Computed values

| Compound | Space group | Case | Method | Remark | Result |
|---|---|---|---|---|---|
| Zr in place of one Si atom 2.1 Å below the Sc-terminated ScSi(010) surface | - | axes c < a < b, Zr relaxes off the site | RPBE on rescaled rev-vdW-DF2 geometries | the same calculation in rev-vdW-DF2 missed its lab check on pure metals; a host atom moved far off its site; reference state: run without spin, though it may be magnetic | segregation energy (from the like site 5.4 Å deep, negative if this site is favored) -0.75 eV |
| N(Si)2 dangling-bond defect near the Si(001)/Si<sub>4</sub>O<sub>5</sub>N<sub>2</sub> interface | - | 3.7 Å into the amorphous Si4O5N2 from interface 2, total charge +1, reaction: N-H → bare N + H on a nearby anion | HISS + transition-state theory with a kT/h prefactor | one path at one site in one model; a carrier stays in the bands, so the reacting atoms have another charge; not checked against measurements | log10 of the zero-point-corrected forward rate per second (at 125 °C) -25.9; log10 of the zero-point-corrected forward rate per second (at 400 °C) -9.8 |
| m-HfO<sub>2</sub> | - | C<sub>O</sub>-Ca<sub>Hf</sub> pair, charge +2, on the O site with 3 Hf at 2.04 to 2.14 Å, atom: Ca with 6 O at 2.19 to 2.35 Å and 1 C at 2.52 Å, part of the defect | r2SCAN ΔSCF | such values missed their lab check, which had only other elements | core-level Ca 2p binding-energy shift (relative to Ca on Hf's site at charge -2) 1.30 eV; initial-state part of the Ca 2p shift (relative to Ca on Hf's site at charge -2) 1.41 eV; final-state (screening) part of the Ca 2p shift (relative to Ca on Hf's site at charge -2) -0.11 eV |
| amorphous Si<sub>3</sub>N<sub>4</sub> substrate covered with NH<sub>2</sub> at 4.3 per nm² and NH at 4.3 per nm² | - | etch step (*N)Si(OH)3 + H2O(g) → *NH + Si(OH)4(g) (H2O breaking the last Si-N back bond, with a neighbouring group of the surface as the proton's relay; once the site has reacted with 2 H2O), Si center with bond distances of 1.62, 1.64 and 1.64 Å to O and 1.75 Å to N before reaction, 1.75 Å bond cleaved, 1.16 nm² simulation cell | r2SCAN+rVV10 | its edge-sharing tetrahedra may be unusually reactive; one patch of a glass that a learned potential made; one site of one small amorphous model; the surface is metastable, as it has a lower form | length of the new N-H bond in the product (shorter of two) 1.01 Å; length of the new N-H bond in the product (longer of two) 1.02 Å |
| reaction MoHCp(CO)3* → MoH(cyclo[CCHCHCHCH])(CO)3* + H* on Mo(110) precovered with 11.4 O per nm² | - | A = 1.75 nm² | harmonic transition-state theory on optB88-vdW//rev-vdW-DF2 | the same calculation in rev-vdW-DF2 missed its lab check on clean surfaces' barriers; the layer has a lower arrangement that the search missed; the barrier may be far too high, as the path may not begin at the reactant's lowest pose; may be too fast, as any rise to the separated fragments isn't counted | log10 of the reaction probability per collision from the gas (300 °C, if the layer doesn't block it) -2.6 |
| a-InGaO (In:Ga = 2:1) | - | O atom (neighbours Ga at 1.85 Å (which has 4 O), Ga at 1.86 Å (4 O), In at 2.21 Å (4 O)), quenched sample no. 1, free of defects, convolved with a 1 eV broadening function, energies calibrated on the observed peak of ZnO | r2SCAN with a full core hole | not checked against measurements; a learned potential made the glass | peak cross-section of the O K-edge absorption (1st of 3 peaks) 1.23 Mb; peak cross-section of the O K-edge absorption (2nd of 3 peaks) 0.86 Mb; peak cross-section of the O K-edge absorption (3rd of 3 peaks) 0.38 Mb |
| HfZrO<sub>4</sub> | Pc, No. 7 | Si<sub>Hf</sub>-Sr<sub>Hf</sub> pair, polar orthorhombic phase, Hf and Zr in alternate (001) planes, charge -1, spin 1/2, about C1 symmetry, nucleus: Sr with 8 O at 2.35 to 2.93 Å, part of the defect, 4.54 Å from the atom with the most spin | PBEsol on HSE06 geometries | this charge is never the stable one; the isotropic part lacks core polarization | isotropic ⁸⁷Sr hyperfine coupling a -5.19 MHz; axial ⁸⁷Sr hyperfine coupling b (A∥ = a + 2b) -1.44 MHz |
| α-quartz SiO2 | P3221 | N on O's site next to interstitial Li, charge -1, spin 1/2, about C1 symmetry, nucleus: Si with 4 O at 1.60 to 1.62 Å, 3.14 Å from the atom with the most spin | r2SCAN on HSE06 geometries | this charge is never the stable one; the isotropic part lacks core polarization | isotropic ²⁹Si hyperfine coupling a -31.0 MHz; axial ²⁹Si hyperfine coupling b (A∥ = a + 2b) -1.32 MHz |
| dissociation step *SiF<sub>2</sub>N(CH<sub>3</sub>)<sub>2</sub> → *N(CH<sub>3</sub>)<sub>2</sub> + *SiF<sub>2</sub> on the (110) facet of CoSi<sub>2</sub> terminated by both Co and Si | - | - | RPBE//rev-vdW-DF2 | the saddle has no imaginary mode on a rigid slab | activation barrier from the adsorbed reactant 0.69 eV |
| hydroxylated α-Al<sub>2</sub>O<sub>3</sub>(0001) (15.3 bridging OH/nm²) | - | O atom (bonded to C and Al; accepting an H bond from O; one of 3 alike) of intact adsorbed Al(OMe)3, coverage = 0.73/nm2 | HSE06 ΔSCF on r2SCAN+rVV10 geometries | not checked against measurements | core-level O 1s binding-energy shift (relative to O bonded to C and Al in gaseous Al(OMe)3) -1.60 eV |
| breaking of the In-N bond in a cluster model of InN, In(OH)F(H<sub>2</sub>O)-NHIn(OH)<sub>2</sub>(H<sub>2</sub>O), by HF with H<sub>3</sub>O⁺ participation in the aqueous phase | - | extra explicit H2O: 3, etchant: 1 mol/L, preassociated, pathway: metal binds incoming ligand first | ωB97M-V/C-PCM//B3LYP-D4 | this method missed its lab check; includes the metal's uptake of water; the metal may hold too few waters; forms with a further bridge, which can be much lower, were left out | Gibbs energy of the reactant complex relative to the separated reactants (25 °C) -141.1 kJ/mol; Gibbs energy of the second transition state relative to the separated reactants (In-O forms, In-N breaks and H transfer, 25 °C) -92.2 kJ/mol; Gibbs energy of the product complex relative to the separated reactants (25 °C) -195.5 kJ/mol |
| bare In0.5Ga0.5As(110) | - | O atom (bonded to 2 O) of intact adsorbed O3, coverage 0.69 per nm² | r2SCAN ΔSCF on r2SCAN+rVV10 geometries | not checked against measurements; the alloy is an ordered stand-in; at best metastable, as a reacted form is lower; less sure, as electrons probably drifted into a level that the hole pulls down | core-level O 1s binding-energy shift (relative to O bonded to 2 O in gaseous O3) -9.22 eV; final-state (screening) part of the O 1s shift (relative to O bonded to 2 O in gaseous O3) -4.12 eV |
| vacant O site near the amorphous SiO<sub>2</sub>/monolayer MoS<sub>2</sub> interface | - | a-SiO<sub>2</sub> side, 5.1 Å from interface 1, site with 2 Si nearest neighbors | HISS | one site in one model; a metastable level in HSE06; not converged with the cell's size; the same calculation in HSE06 missed its lab check | transition level above valence band of monolayer MoS2 (+2/+1) 0.84 eV |
| gaseous GeCl2Br | - | name: bromodichlorogermyl radical | binary-encounter-Bethe (BEB) theory on G0W0 levels//ωB97X-D3(BJ) | not checked against measurements | electron energy at the peak of the ionization cross section 64 eV |
| paratellurite (TeO<sub>2</sub>) | - | Ca<sub>Te</sub> center, chemical potentials referenced to the elemental phases | HSE06 | not checked against measurements | formation energy with Fermi level in mid gap -4.61 eV; most stable charge with Fermi level in mid gap -2 e; formation energy with Fermi level at valence band top (charge 0) -2.81 eV; formation energy with Fermi level at valence band top (charge -2) -0.42 eV |
| rock-salt MgO:Ti,Li with 1 Ti_Mg and 2 Li_Mg in 16 formula units | - | most stable of the configurations tested, unstressed I4/mmm structure | r2SCAN+rVV10 | not checked against measurements | largest displacement of O from its ideal site 0.14 Å |
| cleavage of the TaCl<sub>4</sub>(NH<sub>3</sub>)–Cl bond in gas-phase TaCl<sub>5</sub>(NH<sub>3</sub>) | - | - | CCSD(T)//ωB97X-D3(BJ) | not checked against measurements | bond dissociation energy at 0 K 3.75 eV |
| the reaction SiN(CH3)2* + H* → HN(CH3)2* + Si* on Ni/Si-terminated NiSi(010) (axes b < a < c) | - | - | harmonic transition-state theory on optB88-vdW//rev-vdW-DF2 | the same calculation in rev-vdW-DF2 missed its lab check on barriers; the saddle is only one stage's, and another may be higher; DFT didn't follow the whole path | log10 of the forward rate constant in s⁻¹ (200 °C, per site at unit coverages) -3.2; log10 of the forward rate constant in s⁻¹ (300 °C, per site at unit coverages) -0.3; log10 of the forward rate constant in s⁻¹ (400 °C, per site at unit coverages) 1.8; log10 of the backward rate constant in s⁻¹ (300 °C, per site at unit coverages) 3.3 |
| diamond cubic Si | - | In<sub>Si</sub>-Pt<sub>Si</sub> pair, overall spin moment 1 μB when the defect charge is 0, 0 μB when it is -1 | HSE06 + one-dimensional multiphonon theory | from an extrapolated curve; such values missed their lab check badly, and real capture can be far faster | direct multiphonon capture cross-section at 300 K (electron capture at charge 0) 4.5e-17 cm²; direct multiphonon capture cross-section at 150 K (electron capture at charge 0) 3e-18 cm²; direct multiphonon capture cross-section at 450 K (electron capture at charge 0) 1.1e-16 cm²; direct multiphonon capture coefficient at 300 K (electron capture at charge 0) 9.4e-10 cm³/s; activation energy of the capture cross-section near 300 K (electron capture at charge 0) 0.07 eV |
| β-Ga<sub>2</sub>O<sub>3</sub> | - | Be<sub>Ga</sub>-S<sub>O</sub> pair, charge +1, on the Ga site with 4 O at 1.84 to 1.87 Å and the O site with 3 Ga at 1.84 to 1.94 Å, atom: S with 1 O at 1.71 Å, 1 Be at 2.14 Å and 2 Ga at 2.34 to 2.61 Å, part of the defect | r2SCAN ΔSCF | such values missed their lab check, which had only other elements | core-level S 2p binding-energy shift (relative to S on O's site at charge 0) 2.19 eV; initial-state part of the S 2p shift (relative to S on O's site at charge 0) 2.05 eV; final-state (screening) part of the S 2p shift (relative to S on O's site at charge 0) 0.14 eV |
| w-AlN | - | Ga<sub>Al</sub>-H<sub>i</sub> pair, charge 0, spin 1/2, about Cs symmetry, nucleus: Al with 4 N at 1.88 to 1.90 Å, 3.97 Å from the atom with the most spin, mean of 2 alike | HSE06 | this charge is never the stable one | quadrupole coupling eQVzz/h of ²⁷Al 1.77 MHz; field-gradient asymmetry η 0.34; net spin on the atom (in its Voronoi cell) 0.011 electrons; net s spin on the atom (in its PAW sphere) 0.003 electrons; net p spin on the atom (in its PAW sphere) 0.006 electrons; net d spin on the atom (in its PAW sphere) 0.002 electrons |
| wurtzite ZnO with Ca on 25% of the cation sites | - | (0001) film at +3% biaxial strain, one quasi-random Zn36Ca12O48 cell, uniform polarization reversal through the layered hexagonal structure | r2SCAN | the same calculation in r2SCAN+rVV10 missed its lab check; real films switch at far lower fields | intrinsic coercive field from the path's steepest slope (forward) 11.7 MV/cm; intrinsic coercive field from the path's steepest slope (backward) 11.3 MV/cm |
| Zn adatom on Ag(111) | - | - | RPBE | the same calculation in r2SCAN+rVV10 missed its lab check on barriers | hopping diffusion barrier in the easiest direction 0.038 eV |
| nitrogen on the oxygen site with added hydrogen near the interface of a-HfO<sub>2</sub> on a-In<sub>3</sub>GaZn<sub>2</sub>O<sub>8</sub> | - | depth in a-In<sub>3</sub>GaZn<sub>2</sub>O<sub>8</sub> = 2.6 Å, relative to interface 1 | TASK | one site in one model; a metastable level in HSE06; the passivant doesn't stay bonded at the defect; includes a wider rearrangement of the stack; the same calculation in HSE06 missed its lab check | transition level above valence band of amorphous In3GaZn2O8 (+2/+1) 1.02 eV |